First-principles data

| Crystal | Space group | Case | Theory | Distance from the Cd atom to its nearest neighbour, N (charge 0) [Å] | Displacement of the Cd atom from the lattice site (charge 0) [Å] | Distance from the Cd atom to its nearest neighbour, N (charge -1) [Å] | Displacement of the Cd atom from the lattice site (charge -1) [Å] |
|---|---|---|---|---|---|---|---|
| ordered Sc0.125Al0.875N | Cm | substitutional Cd impurity at the Al site, ordered compound, not a random alloy, Wyckoff site 2a, 4 × N at d_avg = 1.91 Å | HSE06 | 2.15 | 0.14 | 2.15 | 0.06 |